Calculated properties

Task: estimate the DFT-PBEsol result for the (10$\bar{1}$0) facet of MgZrAl (P$\bar{6}$2m, no. 189) (13.6 Å film).
Answer: density of states within about 0.2 eV of the Fermi level 0.811 states/eV per atom

Task: estimate the hybrid DFT (HSE06) result for the (100) surface of LaFeSi2 (Cmcm) (6.2 Å film).
Answer: magnetic moment 0.70 μB/atom

Q: What does hybrid DFT (HSE06) give for the (001) facet of BiInO$_{3}$ (bismuth indate) (Pnma, no. 62) (5.6 Å film)?
A: The calculated band gap is 3.66 eV.

Task: estimate the DFT (r2SCAN) result for phosphorus-site antimony (Sb$_\text{P}$) (next to 1 Nb and 5 Ta) in TaNbP$_{2}$ (Pc, no. 7) (1 in 16).
Answer: substitution energy 2.87 eV

Q: What does DFT (r2SCAN) give for a neutral nickel-on-zirconium antisite (Ni$_\text{Zr}$) in ZrNi$_{5}$As (P4/mmm, no. 123) (28-atom cell)?
A: The density of states within about 0.4 eV of the Fermi level is 0.509 states/eV per atom, the spin polarisation near the Fermi level is -18.94 %, the net spin moment of the cell is 1.103 μB and the largest spin moment on one atom is 0.843 μB.

Task: estimate the DFT-PBEsol result for the (010) surface of WGeAs (C2/m) (8.1 Å film).
Answer: surface energy 1.91 J/m2

Q: What does DFT-PBEsol give for RbTlIn2I2Cl2 (P2/m)?
A: The formation energy is -0.93 eV/atom.

Task: estimate the DFT-PBEsol result for the (100) facet of UFe₂Si₂ (I4/mmm) (7.8 Å film) (remark: doubtful).
Answer: work function 4.40 eV

Q: What does GW (G0W0 from r²SCAN) give for cadmium-site zinc (Zn$_\text{Cd}$) (site 1 of 5) in Cd$_{5}$HgS$_{3}$Se$_{3}$ (Cm, no. 8) (1 in 15)?
A: The calculated widest gap near the Fermi level is 1.226 eV and the calculated gap between filled and empty levels is 1.226 eV.

Task: estimate the DFT (r2SCAN) result for a neutral strontium vacancy (V$_\text{Sr}$) in SrLa$_{2}$HfO$_{6}$ (R3, no. 146) (40-atom cell).
Answer: net spin moment of the cell 2 μB and largest spin moment on one atom 0.294 μB

Task: estimate the SevenNet-l3i5 (machine-learned potential) result for a neutral bromine vacancy (V$_\text{Br}$) (site 1 of 2) in Cs$_{2}$IrClBr$_{5}$ (I4mm, no. 107) (36-atom cell, from the pure elements).
Answer: formation energy 1.28 eV

Task: estimate the HSEsol result for TiNbZn$_{2}$ (P4/mmm, no. 123).
Answer: density of states within about 0.4 eV of the Fermi level 0.480 states/eV per atom

Task: estimate the PET-OMat-S (machine-learned potential) result for Ag$_{2}$Al$_{2}$S$_{2}$TeSe (P1, no. 1).
Answer: formation energy -0.61 eV/atom

Q: What does DFT-PBEsol give for gadolinium titanate pyrochlore?
A: The largest spin moment on one atom is 6.745 μB.
When it is measured, the ordered moment is 7 μB (pyrochlore, polycrystal, for Gd, 0.8 K, on the ordered three quarters of Gd spins, intermediate phase, 160Gd-enriched, polarised neutron diffraction).

Q: What does PET-MAD-S 1.6+D3(BJ) (machine-learned potential) give for Hf3SnSe8 (P2/m)?
A: The volume is 25.5 Å³/atom.

Q: What does DFT (r2SCAN) give for Pd7B3 (P63mc)?
A: The density of states within about 0.4 eV of the Fermi level is 0.323 states/eV per atom.